Simulation summary

Within ωB97M-V/C-PCM//B3LYP-D4, the aqueous cleavage of the Si-H bond of SiH-H on an edge of a ten-atom cage cut from silicon and capped with H, as on a (100) face (a cluster model of silicon) by water (helped by NH3) (3 further explicit waters, etchant at 1 mol/L, associative path) (remark: this method missed its lab check; the change with temperature is unreliable) is found to have a log10 of the Eyring rate constant per bond (s⁻¹) at 80 °C and 1 M etchant of -3.6.